Calculated properties

compound	space group	system	method	total magnetic moment per atom [Bohr magnetons per atom]
chromium sulfide bromide	Pmmn	nanosheet, 1 layer	r²SCAN	1.00